DFT results

Within r²SCAN+D3(BJ), Sb₃ScSe₂S₂Te₂ [No. 8] is found to have an average distance from the Sc site to its 4 nearest neighbors of 2.660 Å.
ordered Cd₀.₈Zn₀.₂S [No. 119] was studied in GGA-PBEsol, where its CBM effective mass equals 0.12 m0.
Within DFT-LDA, CaAlF₆ [No. 225] is found to have a ΔHf of -3.5 eV per atom.
Within GGA-PBEsol, RbLi₂As [No. 225] is found to have a V/N of 21 Å³/atom.
HfAuCu4 [F-43m] was studied in MS-B86bl, where its calculated energy band gap equals 0.0 eV.
Within GGA-PBEsol, rock-salt tantalum carbide [No. 225] ((110)-plane biaxial strain: -1%) is found to have a lowest optical phonon frequency at Γ (imaginary shown as negative) of 564.2 cm^-1.
Within GGA-PBEsol, Ga₃SeP₂ [No. 71] is found to have a lowest optical phonon frequency at Γ (imaginary shown as negative) of 64.75 cm^-1.
Within PET-OMat-S (machine-learned potential), ordered Cd₀.₂₅Hg₀.₂₅Zn₀.₅Te [No. 8] (remark: without LO-TO splitting) is found to have a highest-frequency Γ mode without LO–TO splitting of 166 cm^-1.
Within MACE-MPA-0 (machine-learned potential), Pb3Sc4O9 [R-3] (remark: without LO-TO splitting) is found to have a highest-frequency Γ mode without LO–TO splitting of 679 cm^-1.
CaPbO3 [C2/m] was studied in MACE-MPA-0+D3(BJ) (machine-learned potential), where its V/N equals 15 Å³/atom.
Cd₃BeS₂Se₂ [No. 160] was studied in GGA-PBEsol, where its lowest optical phonon frequency at Γ (imaginary shown as negative) equals 27.96 cm^-1.
Within r2SCAN meta-GGA, K₂Mg₃SiP₄ [No. 21] is found to have an orientationally averaged effective hole mass (harmonic average) of 0.897 m0.